DFT results

With DFT-r2SCAN, we obtain for intermetallic Y₂Cu₅Be₂Al₃ (Pmmn) a magnetic moment of 0.00 μ_B/atom.
With r²SCAN+rVV10, we obtain for the (311) surface of spinel Y2CdSe4 (Fd-3m) a surface formation energy of 0.75 J/m².
Calculations on LaZr2Si (P42/n) with a learned potential, on slabs that it relaxed and DFT didn't yield a Wulff-averaged surface energy from slabs optimized by a machine learning interatomic potential without DFT relaxation of 1.33 J/m², a relative area of the predominant {hkl} family on the equilibrium crystal shape (ECS), from MLIP-optimized slabs without DFT reoptimization of 45 %, a Wulff shape flatness (MLIP-relaxed slabs, no DFT relaxation) of 1, an elongation of the equilibrium crystal shape from slabs relaxed with a machine-learned potential rather than DFT of 1.18 and a Wulff shape sphericity (MLIP-relaxed slabs, no DFT relaxation) of 0.94.
With DFT-HSE06, we obtain for OsC₂O₂I₂ (Pbca) a calculated E_g^dir of 3.12 eV and a bandgap calculated with spin–orbit coupling (SOC) of 2.98 eV.
With r²SCAN+rVV10, we obtain for NaSn6Ge24MoTe32 (Cm) a formation energy per atom of -0.09 eV/atom.
Calculations on Ir₈Ni₁₂FeRe₂B₆ (Fm3̄m) with DFT-r2SCAN yield a K_0 of 287 GPa.
With DFT-r2SCAN, we obtain for Y8GeSi7 (C2) a calculated bandgap energy of 0.00 eV.
Calculations on a H interstitial defect in TiSi₅O₁₂ (C2) with the study of a defect (r²SCAN, against HSE06's band edges) yield a formation energy of the defect with the Fermi level at mid-gap, under growth conditions that favour it of 1.01 eV.
Calculations on Ti₁₂V₂Mo₂N₁₅ (titanium vanadium molybdenum nitride) (Immm) with DFT-r2SCAN yield a K_0 of 290 GPa.
With DFT-r2SCAN, we obtain for Th₂YCN₂ (P3̄m1) a shear modulus of 93 GPa and a Young's modulus E of 236 GPa.
With r²SCAN+rVV10, we obtain for intermetallic Pd₄PtIn₂Al (Pbam) a magnetic moment of 0.00 μ_B/atom.
Calculations on NiTiF₈ (nickel titanium fluoride) (P4̄2₁m) with r²SCAN+rVV10 yield a calculated bandgap energy of 1.46 eV.
Calculations on NaW₃S₇ (sodium tungsten sulfide) (P1) with r²SCAN+rVV10 yield a formation energy per atom of -0.88 eV/atom.
Calculations on a (110)-oriented surface of BaCsSiTe₃ (C2/m) with DFT-r2SCAN yield a surface formation energy of 0.25 J/m².
Calculations on CdUO₄ (cadmium uranium oxide) (Cmmm) with r²SCANh yield a calculated E_g^dir of 3.34 eV and a crystal density of 8.12 g/cc.
With r²SCAN+rVV10, we obtain for ThBaSbS (R3m) a shear modulus of 33 GPa and a Young's modulus E of 85 GPa.
Calculations on CuIn₂AsF₁₄ (P1̄) with HSE06+D3 yield a magnetic moment of 0.00 μ_B/atom.
Calculations on Mn₂₃V₂O₅₀ (manganese vanadium oxide) (R3̄) with r²SCAN+U+rVV10 yield a K_0 of 55 GPa.
With r²SCANh, we obtain for K2Na2Bi2Si2O7(CO3)2 (C2) a calculated bandgap energy of 4.61 eV.
Calculations on Sr4AcAsSe4 (P4/nmm) with r²SCAN+rVV10 yield a formation energy per atom of -2.26 eV/atom.
With r²SCAN+rVV10, we obtain for Li2TlZn4AlS8 (P-42m) a shear modulus of 26 GPa and a Young's modulus E of 69 GPa.
Calculations on a (001)-oriented surface of Zr₁₅Hf₄ScLiO₃₉ (P1) with DFT-r2SCAN yield a surface formation energy of 1.21 J/m².
Calculations on Sc4AsS3 (I4/mmm) with r²SCAN+rVV10 yield a magnetic moment of 0.00 μ_B/atom.
With DFT-r2SCAN, we obtain for TiMoB3 (Cmcm) a mean atomic volume of 9.2 Å³ per atom.